DFT results

Calculations on Nb(Ti) (next to 12 Ti) in tetragonal ZnTi4 (space group I4/mmm) (1 out of 20) with DFT (PBEsol) yield a density of states within about 0.4 eV of the Fermi level of 1.211 states/eV per atom.
With BLYP, we obtain for neutral V(Sn) in tetragonal Cu2ZnSnS4 (copper zinc tin sulphide) (space group P-42m) (32-atom simulation cell, with respect to the elemental phases) a formation energy of 3.0 eV.
With HISS, we obtain for the (110) monoclinic TiGeO4 surface (space group C2/m) (d_slab = 7.0 Å) an ionization potential of 9.6 eV.
With HSE06+D3, we obtain for a sheet of HfSn2S6 (space group P-31m) (2 layers) a mean distance to the nearest neighbour of 2.556 Å, a height between the outermost atoms of 9.067 Å and a mean spacing of the layers of 6.166 Å.
With vdW-DF, we obtain for orthorhombic VMgO3 (space group Cmcm) a largest spin moment on one atom of 0.979 μB.
With r2SCAN meta-GGA, we obtain for neutral V(Sr) in tetragonal CoRuSr2Si2 (space group P-4m2) (24-atom simulation cell) a mean outward shift of the defect site's first shell of neighbours of -0.002 Å and a largest shift of a host atom of 0.042 Å.
Calculations on Ge substituting for Ga (next to 1 Ga and 3 Pt) in Y3PtGa3 (space group P-1) (1 in 12) with optB88-vdW (remark: doubtful: it includes the strain energy of another functional's geometry) yield a substitution energy of -0.1 eV.
Calculations on the (010) double perovskite ZrLa2MgO6 surface (d_slab = 8.6 Å) with r2SCAN+D3(BJ) yield a computed band gap of 3.9 eV.
Calculations on neutral V(Cs) (8-fold site) in triclinic Cs2PSe5 (space group P-1) (32-atom simulation cell, with respect to the elemental phases) with PET-OMAD-S (machine-learned potential) yield a formation energy of 3.0 eV.
Calculations on W(Mo) (next to 7 Mo, 6 Nb and 1 V) in monoclinic Mo3VNb (space group C2/c) (1 out of 18) with SOGGA (remark: doubtful: it includes the strain energy of another functional's geometry) yield a substitution energy of 0.0 eV.
With DSH, we obtain for orthorhombic TeSO4 (space group Ima2) a median energy of the optical transitions of 9.323 eV.
With HSE06 hybrid DFT, we obtain for P(N) (site 1 of 3) in hexagonal Nb4Ta2CN5 (space group P-6m2) (1 out of 20) a density of states within about 0.4 eV of the Fermi level of 0.225 states/eV per atom.
With HSE06 hybrid DFT, we obtain for IrNiSn4 (space group P4/mmm) a density of states within about 0.2 eV of the Fermi level of 0.250 states/eV per atom.
Calculations on neutral Ni(Ir) in orthorhombic NiRhIrHf (space group Pmmm) (32-atom simulation cell) with r2SCAN meta-GGA yield a mean outward shift of the defect site's first shell of neighbours of -0.019 Å and a largest shift of a host atom of 0.041 Å.
Calculations on orthorhombic Sn2Cd2Rb3CsTe8 (space group P222) with LC-ωPBE yield a computed band gap of 6.0 eV.
Calculations on neutral Ag(Hf) in cubic Ag3HfS4 (space group P-43m) (32-atom simulation cell) with vdW-DF2 yield a density of states within about 0.4 eV of the Fermi level of 0.704 states/eV per atom.